Calculations on a single W adatom on Cu(100) under 1.5% of biaxial compression with r2SCAN+rVV10 (remark: not checked against measurements; functionals disagree on its spin) yield an E$_{d}$ (hopping, easiest direction) of 0.634 eV and an activation energy for adatom exchange with a surface atom of 0.863 eV.
Calculations on an individual Ru ad-atom on Ru(0001) whose topmost layer has one in four atoms replaced by Ta with PBEsol (remark: not checked against measurements; functionals disagree on its spin; the added element's arrangement is assumed) yield an E$_{d}$ (hopping, easiest direction) of 0.595 eV.
With PBEsol, we obtain for a lone Mo adatom on the Au-alloyed W(110) surface, with Au in 25% of top-layer sites (remark: not checked against measurements; the added element's arrangement is assumed) an E$_{d}$ (hopping, easiest direction) of 1.611 eV and an activation energy for adatom exchange with a surface atom of 0.985 eV.